According to GGA-PBE, Tl$_3$AsSeS$_2$ [No. 8] (remark: doubtful: it includes the strain energy of another functional's geometry) has an E$_{form}$ of -0.30 eV/atom.
At the GGA-PBEsol level, the (010) facet of ordered Mg$_{0.25}$Cd$_{0.75}$O [No. 38] (slab thickness = 13.0 Å) (remark: doubtful: the cells may differ in a second way, such as a distortion that only some of them made, so their differences needn't come from the stated change) shows a valence band maximum below the vacuum level of 5.57 eV.
At the MACE-MPA-0 (machine-learned potential) level, Al-site Pb (Pb$_{\mathrm{Al}}$) in AlGa$_2$N$_3$ [No. 36] (1/4 substitution) shows a substitutional energy of 5.72 eV.
According to GGA-PBEsol, Rb2N2O3Se3 [Pm] has an E$_{form}$ of -0.50 eV/atom.
At the r²SCAN level, PbMg [No. 166] shows a D(E$_F$) of 0.265 states/eV per atom and a mean Fermi speed of 13.96 10⁵ m/s.
At the PBE+D3(BJ) level, Hf2ZrSSe5 [Cm] shows a Hill shear modulus of 26.77 GPa, a VRH Young's modulus of 64.52 GPa, a largest normal-mode wavenumber at the simulation cell's Brillouin-zone center of 290.0 cm^-1, a mixing energy relative to Hf$_3$SSe$_5$ and Zr$_3$SSe$_5$ in the Cm structure of -0.746 meV atom⁻¹ and a Poisson's ratio from the Hill-averaged bulk and shear moduli of 0.205.
At the GGA-PBEsol level, a neutral Ge vacancy (V$_{\mathrm{Ge}}$) (site 1 of 2) in Pt$_2$Ge [No. 157] (27 atoms per supercell) shows a mean outward relaxation of the nearest neighbours around the defect of -0.095 Å and a maximum host-atom displacement of 0.566 Å.
According to r²SCAN, the (11$\bar{2}$0) facet of wurtzite BN (slab thickness = 7.6 Å) (remark: doubtful: it includes the strain energy of another functional's geometry) has an E$_{surf}$ of 2.38 J/m2.
At the HSE06@PBE level, the (110) facet of cubic SrF$_2$ (slab thickness = 6.0 Å) shows an electron affinity χ of 0.79 eV.
At the RPBE level, Li-site Pb (Pb$_{\mathrm{Li}}$) in AuLiO [No. 139] (x_Pb = 12.5%) shows a theoretical largest energy gap near the Fermi level of 0.908 eV and a theoretical HOMO-LUMO energy gap ΔE$_{HL}$ of 0.000 eV.
At the PBE+D3(BJ) level, ordered In$_{0.25}$Ga$_{0.75}$Sb [No. 25] shows a theoretical band gap of 0.00 eV. Experiment gives In0.25Ga0.75Sb (alloy, F-43m) a band gap of 0.5 eV (polycrystal, 300 K, electrical and optical).
According to GGA-PBEsol, a neutral Mg-on-Mn antisite (Mg$_{\mathrm{Mn}}$) in ilmenite-type MnMgO$_3$ (40-atom host supercell, chemical potentials taken from the elemental phases) has a defect formation energy of 1.26 eV.